Calculated properties

Q: What does r²SCAN give for a (100) slab of W2RuNi [I4/mmm] (3.8 Å film)?
A: The average distance from each atom to its closest neighbor is 2.479 Å, the geometric slab thickness excluding atomic radii is 1.862 Å and the closest atom–atom distance is 2.467 Å.

Q: What does r²SCAN give for a (10-11) slab of Au6Zn8Ga [R-3] (11.9 Å film)?
A: The average distance from each atom to its closest neighbor is 2.558 Å, the geometric slab thickness excluding atomic radii is 10.23 Å and the closest atom–atom distance is 2.513 Å.

Q: What does r²SCAN give for a (10-10) slab of TiPdSi [P-62m] (9.2 Å film)?
A: The average distance from each atom to its closest neighbor is 2.485 Å, the geometric slab thickness excluding atomic radii is 8.010 Å and the closest atom–atom distance is 2.358 Å.

Task: estimate the r²SCAN result for a (001) slab of Zr2Nb [P4/nmm] (11.3 Å film).
Answer: average distance from each atom to its closest neighbor 2.949 Å, geometric slab thickness excluding atomic radii 9.071 Å and closest atom–atom distance 2.769 Å

Task: estimate the r²SCAN result for the (0001) surface of Ba3RuN3 [P63/m] (8.2 Å film).
Answer: average distance from each atom to its closest neighbor 2.229 Å, geometric slab thickness excluding atomic radii 5.436 Å and closest atom–atom distance 1.804 Å

Task: estimate the r²SCAN result for a (110) slab of Ti3NbRu4 [P4/mmm] (10.8 Å film).
Answer: average distance from each atom to its closest neighbor 2.596 Å, geometric slab thickness excluding atomic radii 9.073 Å and closest atom–atom distance 2.472 Å

Q: What does GGA-PBEsol give for the (110) surface of Heusler Ni2MnSn [Fm-3m] (4.2 Å film)?
A: The average distance from each atom to its closest neighbor is 2.474 Å, the geometric slab thickness excluding atomic radii is 2.614 Å and the closest atom–atom distance is 2.431 Å.

Task: estimate the r²SCAN result for a (10-11) slab of Pd3Te4 [R-3m] (10.5 Å film).
Answer: average distance from each atom to its closest neighbor 2.615 Å, geometric slab thickness excluding atomic radii 9.952 Å and closest atom–atom distance 2.578 Å

Q: What does r²SCAN give for a (11-20) slab of Ti2CSb [P63/mmc] (8.0 Å film)?
A: The average distance from each atom to its closest neighbor is 2.249 Å, the geometric slab thickness excluding atomic radii is 7.480 Å and the closest atom–atom distance is 2.025 Å.

Task: estimate the r²SCAN result for a (010) slab of Ca2Ni2Ge [C2/c] (11.0 Å film).
Answer: average distance from each atom to its closest neighbor 2.556 Å, geometric slab thickness excluding atomic radii 9.897 Å and closest atom–atom distance 2.264 Å

Q: What does GGA-PBEsol give for the (100) surface of LaBi2Sb2 [Cmcm] (9.0 Å film)?
A: The average distance from each atom to its closest neighbor is 3.102 Å, the geometric slab thickness excluding atomic radii is 8.153 Å and the closest atom–atom distance is 2.958 Å.

Q: What does HSE give for a (010) slab of Ba2HgO2Br2 [C2/m] (6.4 Å film)?
A: The average distance from each atom to its closest neighbor is 2.481 Å, the geometric slab thickness excluding atomic radii is 4.905 Å and the closest atom–atom distance is 1.949 Å.